Compound  Case  Theory  Remark  Result
SiH2 adsorbed on Ru/Si-terminated CsCl-type RuSi(110) precovered with 14.4 Si per nm²  0.97 nm² cell  rev-vdW-DF2  the surface itself rearranges  shortest bond from adsorbate Si to surface Si 2.32 Å; Si-H bond length of the adsorbed species 1.50 Å
SiHI2 adsorbed on Si-terminated tetragonal WSi2(112) precovered with 9.6 CO per nm²  1.24 nm² cell  rev-vdW-DF2  the surface itself rearranges; the layer rearranges into a lower form than its reference; an adsorbed state may be short-lived; the layer has a lower arrangement that the search missed; the search may have missed a lower arrangement of the layer; may include a further rebuilding of the surface; the layer is metastable  shortest bond from adsorbate Si to surface Si 2.40 Å; longest I–Si bond in the adsorbed species 2.51 Å; Si-H bond length of the adsorbed species 1.49 Å
SiH3SiH2SiH2 adsorbed on Si-terminated MnP-type RhSi(011) (axes b < a < c) precovered with 12.6 Si per nm²  1.58 nm² cell  rev-vdW-DF2  the search may have missed a lower arrangement of the layer  shortest bond from adsorbate Si to surface Si 2.36 Å; Si-H bond length of the adsorbed species 1.50 Å; longest Si–Si bond in the adsorbed species 2.36 Å
SiH₃SiHSiH₃ adsorbed on the Si-terminated NbSi₂(101̄2) surface precovered with 13.7 Si atoms/nm²  in-plane cell area 1.53 nm²  rev-vdW-DF2  the layer has a lower arrangement that the search missed  shortest bond from adsorbate Si to surface Si 2.36 Å; longest Si–H bond in the adsorbed species 1.50 Å; intramolecular Si–Si bond length of the adsorbed species 2.35 Å
SiH₃ on Si-terminated NiSi₂(111) with a preadsorbed CH₃ density of 5.2 × 10¹⁴ cm⁻²  in-plane cell area 1.15 nm²  rev-vdW-DF2  -  shortest bond from adsorbate Si to surface Si 2.35 Å; Si-H bond length of the adsorbed species 1.50 Å
SiHI2 adsorbed on Si-terminated C54-TiSi2(111) precovered with 8.8 Si per nm²  1.36 nm² cell  rev-vdW-DF2  -  shortest bond from adsorbate Si to surface Si 2.33 Å; I-Si bond length of the adsorbed species 2.47 Å; Si-H bond length of the adsorbed species 1.49 Å